Within PET-OMat-S (machine-learned potential), Cl substituting for S (site 2 of 6) in a sheet of W4MoS6Te4 (1 in 18) is found to have a substitution energy of 0.53 eV. Within MS-PBEl, Cr3Rh4 (C2/m) (remark: doubtful: it includes the strain energy of another functional's geometry) is found to have a formation energy of 0.08 eV/atom.